Computed values

According to LAK on r²SCAN geometries, an O atom (bonded to 1 In and 3 Zn; 2.81 Å from the defect) at interstitial H (charge -1; as a hydroxyl; nearest metals Zn at 2.3 Å, Zn at 2.4 Å, Ga at 3.0 Å, In at 3.0 Å and Zn at 3.0 Å) in low-density amorphous InGaZnO4 (5.53 g/cm³) (remark: such values missed their lab check; a learned potential made the glass; metals trap two of the electrons, and in HSE06 such forms are almost never as stable as charge +1; includes a lasting rearrangement of the glass; the sign means little, as η is near 1) has a quadrupole coupling C_Q of ¹⁷O of 3.26 MHz.